Calculated properties

Crystal	Space group	Functional	Formation energy [eV/atom]
V3Cu2Ca3O12	I4_1/acd	r2SCAN+U	-2.52
GaBF4	I-42m	DFT-r2SCAN	-2.62
C14 Laves phase Tc2Ho	-	DFT-r2SCAN	-0.23
ordered Rb0.5K1.5PaSe3	C2/m	r2SCAN+rVV10	-1.61
NbRhLi4O6	C2	DFT-r2SCAN	-2.21
CrCu3Te2S2	Cmm2	DFT-r2SCAN	-0.32
In8Ag3Ba3	Immm	DFT-r2SCAN	-0.42
PaCu2F8	I-42m	DFT-r2SCAN	-2.91
LaFe9Si4	I4/mcm	DFT-r2SCAN	-0.29
KPa(PO4)2	P-3	DFT-r2SCAN	-2.85
SrLa4As5	Immm	r2SCAN+rVV10	-1.67
Ag4Sr3Ge2	C2/m	DFT-r2SCAN	-0.39